Simulation summary

compound; symmetry; functional; result; experimental value
BeIr₂Si; Fm3̄m; DFT-LDA; magnetization M 0.0 μ_B/atom; -
RbNaPtC2; P21/m; r²SCAN+rVV10; computed E_g (direct) 0.89 eV; -
PbMnF6; R-3m; r²SCAN+U; volume 13 Å^3/atom; -
VCl3; R-3; r2SCAN meta-GGA; E_f -1.6 eV/atom; formation enthalpy -580.7 kJ/mol, or -1.505 eV/atom (298 K)
Hf₆Sc₂Lu; P6₃/mmc; r2SCAN meta-GGA; E_f 0.0 eV/atom; -
Cs3KS2; Imm2; r2SCAN meta-GGA; E_f -1.1 eV/atom; -
KCaO₇; C2; r2SCAN meta-GGA; "calculated density 2.32 g/cc; E_hull (compound itself excluded from the hull) 74 meV atom⁻¹; E_coh 3.50 eV/atom"; -
ZrCu₃F₁₃; Cm; r2SCAN meta-GGA; volume 14 Å^3/atom; -
rock-salt LaSb; Fm-3m; r²SCAN+rVV10; "shear modulus G 34 GPa; modulus of elasticity in tension 85 GPa"; -
ordered Hg₀.₉Cd₀.₁; R32; r2SCAN meta-GGA; E_f 0.0 eV/atom; -
VFe₂MnO₆; R3; r2SCAN meta-GGA; volume 10 Å^3/atom; -
ReNaO₄; P6₂22; DFT (PBE); "calculated density 3.60 g/cc; E_hull (compound itself excluded from the hull) 22 meV atom⁻¹; E_coh 5.42 eV/atom"; ReNaO4 (I41/a): density 5.39 g/cm³
BiSbBr₂; C2/m; vdW-DF-cx; E_f -0.4 eV/atom; -
Sn₃Ru₇Ti₅; P3m1; r2SCAN meta-GGA; E_f -0.6 eV/atom; -
marcasite LiO₂; Pnnm; r²SCANh; magnetization M 0.0 μ_B/atom; -
Cr₂O₃; R3̄c; r²SCAN+U+rVV10; "largest local moment 2.38 μ_B; μ_0M 0.00 T; energetic preference for ferromagnetism over the lowest-lying alternative ordering -49 meV per magnetic atom"; ordered moment 2.8 μB (corundum, for Cr, neutron diffraction)